Simulation summary

DFT-LDA gives the Mg-Ir-Cu compound Mg4IrCu2 (R-3m) a density of states within about 0.2 eV of the Fermi energy of 0.433 states/eV per atom.